Simulation summary

thermal ALD of Mo on Mo(110) using Mo(acac)3 and N₂H₄, doses: 10 Pa for 2 s then 100 Pa for 10 s, with 5 s purges, acac: acetylacetonate by a mean-field microkinetic model on RPBE//rev-vdW-DF2 (worse than guessing on published processes) (remark: this model missed its lab check; the precursor already loosens a ligand as it lands; the model has no sink for the precursor's carbon, so any that stays limits growth; saturation is unsure, as dense layers rebuild the surface; no growth of Mo, with solid Mo2C favoured; that may be false, as this functional puts deposition too far uphill) => net per-cycle Mo growth at 200 °C 0.00 atoms/nm², net per-cycle Mo growth at 400 °C 0.00 atoms/nm²